triclinic C9H5N (No. 2), at a pressure of 2 GPa by HLE16 (remark: doubtful) → directionally averaged hole effective mass (harmonic mean) 3.822 m_e
rhombohedral AuTaF6 (No. 148) by DFT-r2SCAN (remark: doubtful) → directionally averaged hole effective mass (harmonic mean) 2.859 m_e
orthorhombic Cd2SnGeP4 (No. 39) by DFT-r2SCAN (remark: doubtful) → directionally averaged hole effective mass (harmonic mean) 0.464 m_e
C24H16F4I2N2 (P-1), +2.4% uniaxial strain along [010] by vdW-DF-cx (remark: doubtful) → directionally averaged hole effective mass (harmonic mean) 3.557 m_e
trigonal KTlZn2As2 (No. 164) by DFT-PBEsol → directionally averaged hole effective mass (harmonic mean) 0.413 m_e
triclinic C4H24Cl2N8NiO8S4 (No. 2) by DFT-HSE06 (remark: doubtful) → directionally averaged hole effective mass (harmonic mean) 4.736 m_e
tetragonal Sr3Al2O6 (No. 139), biaxial ε∥ = -1.2%, (100) plane by LAK → directionally averaged hole effective mass (harmonic mean) 1.106 m_e
tetragonal Rb3AlF6 (No. 87) by M06-SX (remark: doubtful) → directionally averaged hole effective mass (harmonic mean) 7.908 m_e